First-principles data

1. the reaction Ru(C6H6)(tmm)(g) + H2(g) → Ru(s) + C6H6(g) + 2 C2H4(g), tmm: trimethylenemethane: r2SCAN+rVV10//rev-vdW-DF2 (remark: this method missed its lab check, putting depositions too far uphill) ΔE$_{elec}$ of reaction -1.12 eV, free energy change of the reaction at 200 °C, 1 bar of each gas -1.97 eV, free energy change of the reaction at 300 °C, 1 bar of each gas -2.17 eV, free energy change of the reaction at 400 °C, 1 bar of each gas -2.36 eV
2. reaction NbBr$_{5}$(g) + 13/2 SiH$_{2}$I$_{2}$(g) → NbSi$_{2}$(s) + 5/4 SiBr$_{4}$(g) + 13/4 SiI$_{4}$(g) + 13/2 H$_{2}$(g): optB88-vdW//rev-vdW-DF2 (remark: this method missed its lab check, putting depositions too far uphill) ΔE$_{elec}$ of reaction -1.49 eV, free energy change of the reaction at 200 °C, 1 bar of each gas -2.74 eV, free energy change of the reaction at 300 °C, 1 bar of each gas -2.96 eV, free energy change of the reaction at 400 °C, 1 bar of each gas -3.19 eV
3. reaction Ru(acac)2(CO)2(g) + 4/3 Al(CH3)3(g) → RuAl(s) + 1/3 Al(acac)(CH3)2(g) + 5/3 CH3CCC(CH3)O(g) + 17/6 CO(g) + 5/2 CH4(g) + 5/6 H2O(g), acac: acetylacetonate: optB88-vdW//rev-vdW-DF2 (remark: this method missed its lab check, putting depositions too far uphill) ΔE$_{elec}$ of reaction 3.61 eV, free energy change of the reaction at 200 °C, 1 bar of each gas -0.85 eV, free energy change of the reaction at 300 °C, 1 bar of each gas -1.71 eV, free energy change of the reaction at 400 °C, 1 bar of each gas -2.56 eV
4. reaction Rh(hfac)(CO)2(g) + 5/4 O2(g) → Rh(s) + CF3CHO(g) + 3/2 CF2O(g) + 1/2 CO2(g) + 3 CO(g), hfac: hexafluoroacetylacetonate: RPBE//rev-vdW-DF2 (remark: this method missed its lab check, putting depositions too far uphill) ΔE$_{elec}$ of reaction -2.47 eV, free energy change of the reaction at 200 °C, 1 bar of each gas -5.65 eV, free energy change of the reaction at 300 °C, 1 bar of each gas -6.26 eV, free energy change of the reaction at 400 °C, 1 bar of each gas -6.86 eV